Computed values

Within r2SCAN, KCrS2 [R-3m] is found to have an energy above the convex hull of 0.0 meV/atom, a cohesive energy Ec of 3.82 eV per atom and a ρ of 3.16 g cm⁻³.
Within r2SCAN+U, barium manganese niobate [No. 164] is found to have a √⟨u²⟩ per Cartesian component for Ba at 0 K of 0.037 Å, a √⟨u²⟩ per Cartesian component for Mn at 0 K of 0.042 Å, a √⟨u²⟩ per Cartesian component for Nb at 0 K of 0.031 Å and a √⟨u²⟩ per Cartesian component for O at 0 K of 0.061 Å.